Q: What does r2SCAN meta-GGA give for a neutral Ru vacancy (site 1 of 2) in Ru2Ni3CuAl6 (space group P4mm) (48-atom cell, from the pure elements) (remark: doubtful)?
A: The formation energy E_f is 1.54 eV.

Q: What does mBEEF give for a Pb atom occupying an Al lattice site (Pb_{Al}) (3-fold site) in D011 nickel trialuminide (substituted fraction x = 1/24)?
A: The DOS near E_F (about ±0.4 eV) is 0.281 states/eV per atom.

Q: What does TM give for the (001) surface of TaRh (space group P2/m) (4.5 Å film) (remark: doubtful: it includes the strain energy of another functional's geometry)?
A: The surface energy is 2.59 J/m2.

Task: estimate the r2SCAN meta-GGA result for Zr substituting for Ti in Ti6Pt7Al16 (space group Fm-3m) (1 in 6).
Answer: DOS near E_F (about ±0.4 eV) 0.287 states/eV per atom

Task: estimate the HSE06 hybrid DFT result for the (11-20) surface of Pb2CdTe3 (space group P-3m1) (11.1 Å thin film).
Answer: mean distance to the closest neighbouring atom 2.955 Å, film thickness t from the outermost nuclear positions 9.355 Å and minimum atomic pair distance r_min 2.764 Å

Q: What does PET-OMat-S (machine-learned potential) give for Al substituting for Ge (next to 2 Ge and 6 Sc) in ScGe2 (space group Cmcm) (1 in 36)?
A: The substitution energy E_sub is 0.50 eV.

Task: estimate the r2SCAN meta-GGA result for Y8CoAg2 (space group C2/m).
Answer: volume 26.8 Å3/atom

Task: estimate the DFT (PBEsol) result for the (11-20) surface of HgGeS (space group P3m1) (10.7 Å thin film).
Answer: electron affinity χ 4.41 eV

Task: estimate the MACE-MPA-0 (machine-learned potential) result for Ni6TiSiGe3 (space group P-6m2).
Answer: c44 75.98 GPa, largest normal-mode wavenumber at the simulation cell's Brillouin-zone center 394.4 cm^-1, energy relative to the composition-weighted average of Ni6TiGe4 and Ni6TiSi4 in their P-6m2 forms -24.17 meV/atom, ν_VRH 0.336, longitudinal acoustic velocity (polycrystalline average) 5.633 km s⁻¹ and aggregate shear-wave velocity V_S 2.803 km s⁻¹

Task: estimate the PET-OMat-S (machine-learned potential) result for Ni2CuAl4 (space group R3m).
Answer: G_H 44.68 GPa, aggregate Young's modulus Y (VRH) 119.0 GPa, c11 160.2 GPa, c12 100.3 GPa, c13 70.73 GPa and c33 271.4 GPa

Q: What does r2SCAN meta-GGA give for a Hf atom occupying a Zr lattice site (Hf_{Zr}) in ZrRuRhGa (space group F-43m) (substituted fraction x = 1/8)?
A: The DOS near E_F (about ±0.4 eV) is 0.140 states/eV per atom.

Task: estimate the DFT (PBEsol) result for YTaN2O (space group Pmc2_1).
Answer: aggregate shear-wave velocity V_S 2.917 km s⁻¹ and elastic-constant Debye temperature T_D 416.1 K

Task: estimate the DFT (PBEsol) result for Cu3SnSb (space group P2_1/m).
Answer: Cu–neighbour distance averaged over the 10 closest atoms 2.722 Å

Q: What does HSE06 hybrid DFT give for the (110) surface of Ta2NbRu (space group Fm-3m) (11.3 Å thin film)?
A: The calculated band-gap energy is 0.00 eV.

Q: What does PET-OMat-S (machine-learned potential) give for HfTaNiSi2 (space group C2/m)?
A: The G_H is 105.6 GPa, the aggregate Young's modulus Y (VRH) is 266.1 GPa, the ν_VRH is 0.260, the longitudinal acoustic velocity (polycrystalline average) is 5.546 km s⁻¹, the aggregate shear-wave velocity V_S is 3.157 km s⁻¹ and the elastic-constant Debye temperature T_D is 424.9 K.

Task: estimate the DFT (PBEsol) result for a neutral vacancy on the Se sublattice (V_{Se}) (next to 3 Hf) in a sheet of Hf2TaSe6 (cell size N_atoms = 27).
Answer: electron work function 4.93 eV